Calculated properties

| Formula | Space group | Case | Method | Remark | Defect formation energy [eV] |
|---|---|---|---|---|---|
| KCuSe | No. 194 | Cu<sub>Se</sub><sup>×</sup> defect, 24-atom supercell, referenced to the pure elements | MACE-MPA-0+D3(BJ) (machine-learned potential) | - | 4.07 |
| CaMgLa<sub>2</sub> | No. 99 | Ca<sub>Mg</sub><sup>×</sup> defect, 32-atom supercell, referenced to the pure elements | HSE | doubtful: it includes the strain energy of another functional's geometry | 0.51 |